Simulation summary

formula, symmetry, case, method, strain component in the direction normal to (0001) [%]
wurtzite ZnSe, P63mc, +2% biaxial strain in the (0001) plane, DFT-PBEsol, -1.199
Li2Sn2C3, R3m, -0.8% biaxial strain in the (0001) plane, DFT-PBEsol, 0.409
Mo3IrCuAl3, P3m1, +1% biaxial strain in the (0001) plane, DFT-PBEsol, -0.612
Co8MoNbTa2, P3m1, +0.8% biaxial strain in the (0001) plane, DFT-PBE, -0.603
GaBP2, R3m, -1.6% biaxial strain in the (0001) plane, DFT-PBE, 0.537
VMoSSe3, P3m1, +1% biaxial strain in the (0001) plane, PBE+D3(BJ), -0.503
laitakarite (Bi4Se3), -, -0.8% biaxial strain in the (0001) plane, PBE+D3(BJ), 0.993
Cu2SSe, P3m1, -1.5% biaxial strain in the (0001) plane, DFT-PBEsol, 0.992